Calculated properties

formula	case	theory	remark	energy of adsorption before reaction (negative = favourable) [eV]
α-cristobalite SiO<sub>2</sub>(101) at a single-silanol coverage of 4.9 groups/nm²	etch step (*NH)SiF(CH3)2 + HCl(g) → *NH2 + SiClF(CH3)2(g) (HCl breaking the last Si-N back bond), simulation box with 1.63 nm² in-plane area	r2SCAN+rVV10	not checked against measurements; a proton is already shared or passed in the adsorbed state	-0.64